DFT results

We ran HSE06 on O_i defect in amorphous In-Ga oxide, cation ratio In:Ga = 2:1 (peroxide site, distances for charge 0: r(In–O_a) = 2.15, 2.15 Å, r(Ga–O_b) = 1.93 Å, r(In–O_b) = 2.30 Å) (remark: a learned potential made the glass; not checked against measurements, and a related check on crystals missed; a single hole may be bound too weakly; one site in one model) and found that its effective electron–electron correlation energy U is -1.11 eV. When the reaction Si-N + NH3 → Si-NH2 + H-N of one molecule with one Si-N bond in amorphous Hf2Si2O5N2 (at one 1.7 Å bond picked as typical, with the attacked Si bonded to 2 O and 2 N, and the leaving N to 3 Si at angles of 122° and 123° to the bond, before the molecule comes) is calculated with r2SCAN+rVV10 (remark: a learned potential made the glass), the net atomic charge on the attacked Si (Bader) is 3.18 e and the atoms-in-molecules (AIM) net charge of the leaving nitrogen is -2.33 e. When a C atom (bonded to 3 H and Al; C-Al 1.95 Å) of intact adsorbed AlMe3 on pristine surface of amorphous InGaZnO4 (adsorbed at an areal density of 0.86/nm²) is calculated with r2SCAN+rVV10 (remark: one small patch, and a learned potential made the glass; at best metastable, as a reacted form is lower), the interatomic distance between bonded C and H atoms is 1.09 angstrom and the height z (z = 0 at the top heavy atom of the adsorbate-free surface) is 2.9 angstrom. We ran B2GP-PLYP-D3(BJ)//ωB97X-D3(BJ) on the gas-phase dissociative ionization e⁻ + IrF3(OH) → IrF3⁺ + OH + 2 e⁻ (remark: not checked against measurements; includes a large, rough spin-orbit shift; a ground state's spin is unsure) and found that its thermochemical threshold at 0 K is 13.99 eV.